Calculated properties

compound  space group  functional  result
Ba$_{3}$Ag$_{4}$Bi$_{4}$  Immm, No. 71  r2SCAN+rVV10  net magnetic moment 0.00 μB/atom
CdZnSn$_{2}$As$_{4}$ (121)  I$\bar{4}$, No. 82  r²SCAN  surface energy 0.62 J/m2
NbHTe2  R3m  optB86b-vdW  density 7.13 g/cm³; energy above competing phases -132 meV/atom
Er$_{2}$InTe  Cmcm, No. 63  r²SCAN  density 8.67 g/cm³; energy above competing phases -26 meV/atom; states at Fermi level 0.45 per eV per atom